First-principles data

DFT-LDA predicts that Lu4P3Bi [Pm-3m] has a bulk modulus of 92 GPa.
r2SCAN meta-GGA gives tetragonal YTaGe [P4/nmm] a formation energy of -0.68 eV/atom.
SevenNet-l3i5 (machine-learned potential) predicts that tetragonal PdAu4Ag3 [I4/mmm] ((001)-plane biaxial strain: +1.2%) has an energy relative to the unstrained cell of 1.265 meV/atom and a mean in-plane stress, positive in tension of 0.912 GPa.
PET-OMAD-S (machine-learned potential) predicts that Cr3Si-type Ti3Pt (shear strain of +2.25% between the [110] and [001] directions) has an energy relative to the unstrained cell of 1.884 meV/atom and a shear stress of 1.725 GPa.
r2SCAN meta-GGA predicts that orthorhombic RhNiAgAl3 [Amm2] has a density of states within about 0.2 eV of the Fermi level of 0.343 states/eV per atom.
PET-MAD-S 1.6 (machine-learned potential) gives orthorhombic Hf2WSi2Ge [Cmmm] (remark: without LO-TO splitting) a highest zone-center phonon frequency of 330 cm-1.
r2SCAN meta-GGA predicts that Ba3As2S8 [P-3m1] (+0.75% biaxial strain in the (0001) plane) has a strain normal to the (0001) plane of -0.241 %.
DFT-LDA predicts that Bi4S3Te3 [Cm] has a hole mass (harmonic mean over directions) of 0.333 m_e.
DFT-LDA predicts that tetragonal Sr2Ir4CuSb3 [P-4m2] has a density of states within about 0.2 eV of the Fermi level of 0.546 states/eV per atom.
r²SCAN+D3(BJ)-ATM gives triclinic C18H10Te4 [P-1] a calculated band gap of 0.00 eV.
DFT (PBEsol) predicts that tetragonal Ni2InSn3 [P-4m2] has a volume of 19.5 Å³/atom.
optB88-vdW gives rhombohedral Cd3Mg2Se4Te [R3m] a calculated smallest direct gap of 0.241 eV.